Calculated properties

Formula  Symmetry  Functional  ρλ along the worst axis [×10⁻¹⁶ Ω m²]
Pt5CuZn6  Cmmm, #65  r²SCAN  15.5